Computed values

gas-phase dissociation TiCl3(dmp)⁺ → TiCl2(dmp) + Cl⁺, dmp: 3-dimethylaminopropyl | ωB97M-V//ωB97X-D3(BJ) (remark: not checked against measurements; the ion is at best metastable) | dissociation energy at 0 K 8.27 eV
gas-phase dissociation Hf(CF3)(NMe2)3⁻ → Hf(CF3)(NMe2)2 + NMe2⁻ | ωB97M-V//ωB97X-D3(BJ) (remark: not checked against measurements; the ion is at best metastable; a dipole-bound anion wouldn't show in this basis) | dissociation energy at 0 K 3.71 eV
gas-phase dissociation Nb(O)HEt2⁺ (rearranged) → Nb(O)Et2⁺ + H | ωB97M-V//ωB97X-D3(BJ) (remark: not checked against measurements) | dissociation energy at 0 K 2.38 eV
gas-phase dissociation CrCp(CO)(NO)⁻ → CrCp(CO)⁻ + NO | ωB97M-V//ωB97X-D3(BJ) (remark: not checked against measurements; spin-contaminated; a structure keeps a stray imaginary mode) | dissociation energy at 0 K 2.49 eV
gas-phase dissociation NiMe2(tmeda)⁺ → NiMe2⁺ + tmeda, tmeda: tetramethylethylenediamine | ωB97M-V//ωB97X-D3(BJ) (remark: not checked against measurements) | dissociation energy at 0 K 3.69 eV
the gas-phase dissociation AsH(NEtMe)2⁺ → AsH(NEtMe) + NEtMe⁺ (rearranged) | ωB97M-V//ωB97X-D3(BJ) (remark: not checked against measurements) | dissociation energy at 0 K 0.20 eV
the gas-phase dissociation Hf(NiPr2)(OMe)3⁺ → Hf(OMe)3⁺ + NiPr2 | ωB97M-V//ωB97X-D3(BJ) (remark: not checked against measurements) | dissociation energy at 0 K 3.07 eV
gas-phase dissociation Cr(C2Me2)(CO)4⁻ → Cr(CO)4⁻ + MeC≡CMe, C2Me2: 2-butyne | ωB97M-V//ωB97X-D3(BJ) (remark: not checked against measurements) | dissociation energy at 0 K 1.29 eV
gas-phase dissociation YCl3(thf)⁻ → YCl3⁻ + THF, thf: tetrahydrofuran | ωB97M-V//ωB97X-D3(BJ) (remark: not checked against measurements) | dissociation energy at 0 K 0.43 eV
gas-phase dissociation SiF(NMe2)2⁺ → SiF(NMe2) + NMe2⁺ (rearranged) | ωB97M-V//ωB97X-D3(BJ) (remark: not checked against measurements) | dissociation energy at 0 K 1.74 eV
gas-phase dissociation CoH(cod)⁺ (rearranged) → CoH⁺ + cod, cod: 1,5-cyclooctadiene | ωB97M-V//ωB97X-D3(BJ) (remark: not checked against measurements; a ground state's spin is unsure; spin-contaminated) | dissociation energy at 0 K 3.21 eV
gas-phase dissociation CrO2H(NMe2)⁻ → CrO2(NMe2) + H⁻ | ωB97M-V//ωB97X-D3(BJ) (remark: not checked against measurements; unsure, as CCSD(T) disagrees; the double hybrid and the other functionals disagree) | dissociation energy at 0 K 3.71 eV
gas-phase dissociation SeH(NHtBu)⁻ (in loosely held pieces) → SeH⁻ + NHtBu | ωB97M-V//ωB97X-D3(BJ) (remark: not checked against measurements) | dissociation energy at 0 K 0.52 eV
loss of neutral ZrCl3 from ZrCl3(NiPr2)⁺ in the gas phase, leaving rearranged NiPr2⁺ | ωB97M-V//ωB97X-D3(BJ) (remark: not checked against measurements) | dissociation energy at 0 K 0.28 eV
gas-phase dissociation Se(SMe)2⁺ → Se(SMe) + SMe⁺ (rearranged) | ωB97M-V//ωB97X-D3(BJ) (remark: not checked against measurements) | dissociation energy at 0 K 1.91 eV
gas-phase dissociation InMe2(NiPr2)⁺ → InMe2 + NiPr2⁺ (rearranged) | ωB97M-V//ωB97X-D3(BJ) (remark: not checked against measurements) | dissociation energy at 0 K 0.66 eV
breakup of the free SbCl2(NiPr2)⁻ ion into separated SbCl2 and NiPr2⁻ fragments | ωB97M-V//ωB97X-D3(BJ) (remark: not checked against measurements) | dissociation energy at 0 K 3.06 eV
gas-phase dissociation P(NH2)(OtBu)2⁺ → P(NH2)(OtBu)⁺ + OtBu | ωB97M-V//ωB97X-D3(BJ) (remark: not checked against measurements) | dissociation energy at 0 K 2.32 eV
gas-phase dissociation Cu(acac)(NCMe)⁻ (rearranged) → Cu(NCMe)⁻ (as loosely held pieces) + acac, NCMe: acetonitrile, acac: acetylacetonato | ωB97M-V//ωB97X-D3(BJ) (remark: not checked against measurements; the ion may have a lower form) | dissociation energy at 0 K 3.03 eV
gas-phase dissociation W(CO)4(thf)⁺ → W(CO)4⁺ + THF, thf: tetrahydrofuran | ωB97M-V//ωB97X-D3(BJ) (remark: not checked against measurements; far from the other functionals) | dissociation energy at 0 K 2.60 eV
gas-phase dissociation ScH(NMe2)2⁻ → Sc(NMe2)2⁻ + H | ωB97M-V//ωB97X-D3(BJ) (remark: not checked against measurements) | dissociation energy at 0 K 2.88 eV
gas-phase dissociation Pt(NH2)(acac)⁺ → Pt(NH2)⁺ + acac, acac: acetylacetonato | ωB97M-V//ωB97X-D3(BJ) (remark: not checked against measurements) | dissociation energy at 0 K 4.22 eV
gas-phase dissociation MnEt(CO)4⁻ (rearranged) → Mn(CO)4 + C2H5⁻ | ωB97M-V//ωB97X-D3(BJ) (remark: not checked against measurements; the double hybrid and the other functionals disagree; far from the other functionals; a ground state's spin is unsure) | dissociation energy at 0 K 4.20 eV
gas-phase dissociation La(OEt)3⁻ → La(OEt)2⁻ + OEt | ωB97M-V//ωB97X-D3(BJ) (remark: not checked against measurements; a structure keeps a stray imaginary mode) | dissociation energy at 0 K 4.36 eV